Calculated properties

According to r2SCAN+rVV10, wurtzite AlN doped with 16.7% Sc on the cation sites ((0001) film, +2% biaxial strain, Al40Sc8N48 SQS cell, homogeneous polarization switching via the h-BN-like structure) has a spontaneous polarization (half the charge switched along c) of 111.9 μC/cm², a mean travel of the anions relative to the cations of 1.022 Å and an effective charge of an anion over its travel of -3.05 e. At the DFT (LDA) level, wz-AlN containing compensating V_cation (4.17% of cation sites) and V_N (4.17% of N sites) (homogeneous ferroelectric switching via the layered hexagonal (h-BN-like) state, Al46N46 supercell, zero external stress) shows a spontaneous polarization (half the charge switched along c) of 116.6 μC/cm². At the DFT (LDA) level, wurtzite GaN with Sc on 16.7% of the cation sites ((0001) film at +3% biaxial strain, one quasi-random Ga40Sc8N48 cell, uniform polarization reversal through the layered hexagonal structure) shows a spontaneous polarization (half the charge switched along c) of 115.0 μC/cm². According to DFT-PBEsol, wurtzite AlN doped with 8.33% B on the cation sites (zero external stress, single Al44B4N48 SQS cell, concerted ferroelectric switching via layered hexagonal geometry) has a spontaneous polarization (half the charge switched along c) of 137.7 μC/cm². According to DFT (LDA), wurtzite ZnO with Mg on 50% of the cation sites, with the dopants filling whole columns along c (stress-free, Zn24Mg24O48 cell, uniform polarization reversal through the layered hexagonal structure) has a spontaneous polarization (half the charge switched along c) of 82.8 μC/cm². According to DFT-r2SCAN, wurtzite Al0.75Sc0.25N doped with 16.7% Ga on the cation sites ((0001) film, 0% biaxial strain, Al28Sc12Ga8N48 SQS cell, homogeneous polarization switching via the h-BN-like structure) has a spontaneous polarization (half the charge switched along c) of 119.3 μC/cm². According to DFT-PBEsol, wurtzite-structure AlN with an overall cation-site Y fraction of 16.7% and the dopants filling adjacent cation layers along c in turn (homogeneous ferroelectric switching via the layered hexagonal (h-BN-like) state, Al40Y8N48 supercell, zero external stress) has a spontaneous polarization (half the charge switched along c) of 123.7 μC/cm². At the DFT-r2SCAN level, wurtzite AlN doped with 33.3% Sc on the cation sites ((0001) film, 0% biaxial strain, Al32Sc16N48 SQS cell, homogeneous polarization switching via the h-BN-like structure) shows a spontaneous polarization (half the charge switched along c) of 111.3 μC/cm². At the DFT (LDA) level, wurtzite GaN doped with 16.7% B on the cation sites ((0001) film, 0% biaxial strain, Ga40B8N48 SQS cell, homogeneous polarization switching via the h-BN-like structure) shows a spontaneous polarization (half the charge switched along c) of 145.6 μC/cm². According to DFT-r2SCAN, wurtzite AlN doped with O (12.5% of anion sites), charge-compensated by cation vacancies (4.17% of cation sites) (homogeneous ferroelectric switching via the layered hexagonal (h-BN-like) state, Al46N42O6 supercell, zero external stress) has a spontaneous polarization (half the charge switched along c) of 126.8 μC/cm². At the DFT-PBEsol level, wurtzite Al0.67Sc0.33N doped with 8.33% Y on the cation sites ((0001) film, -3% biaxial strain, Al28Sc16Y4N48 SQS cell, homogeneous polarization switching via the h-BN-like structure) shows a spontaneous polarization (half the charge switched along c) of 119.5 μC/cm². At the DFT-r2SCAN level, GaN (wurtzite, P6_3mc) (biaxially strained (0%) (0001) film, coherent polarization reversal through the layered hexagonal phase) shows a spontaneous polarization (half the charge switched along c) of 133.6 μC/cm². According to DFT-PBEsol, wurtzite AlN co-doped with B (12.5% of cation sites) and Y (12.5% of cation sites) (zero external stress, single Al36B6Y6N48 SQS cell, concerted ferroelectric switching via layered hexagonal geometry) has a spontaneous polarization (half the charge switched along c) of 129.1 μC/cm². At the DFT (LDA) level, orthorhombic Pca2₁ HfO2 ((001) film, ε_biax = +3%, homogeneous ferroelectric switching, layer-swapping path (polar to spacer, spacer to polar)) (remark: not checked against measurements) shows a spontaneous polarization (half the charge switched along c) of 46.7 μC/cm². According to DFT-r2SCAN, wurtzite GaN doped with 8.33% Gd on the cation sites ((0001) film, -3% biaxial strain, Ga44Gd4N48 SQS cell, homogeneous polarization switching via the h-BN-like structure) has a spontaneous polarization (half the charge switched along c) of 139.7 μC/cm². At the DFT-PBEsol level, wurtzite Al0.75Sc0.25N with B on 8.33% of the cation sites ((0001) film at +1% biaxial strain, one quasi-random Al32Sc12B4N48 cell, uniform polarization reversal through the layered hexagonal structure) shows a spontaneous polarization (half the charge switched along c) of 114.5 μC/cm².